DFT results

When Cl migration by the interstitial mechanism in Rh (Fm-3m) (at the highest saddle for diffusion in three dimensions, Cl next to 7 Rh) is calculated with r2SCAN, the d_min(Cl-Rh) is 2.06 angstrom, the separation of the chlorine atom from the closest ideal Cl-neighboring rhodium lattice site is 1.56 angstrom and the site-to-site distance d for the Cl jump is 1.65 angstrom. When the point defect Pt_Si in 4H-SiC (at a hexagonal (h) Si lattice site, total spin moment 1 μB in the +1 charge state and 2 μB in the 0 charge state) is calculated with r2SCAN (remark: the spin is unsure; this method missed its lab check), the ε(+1/0) − E_v is 0.86 eV and the donor ionization energy (+1/0) is 1.75 eV.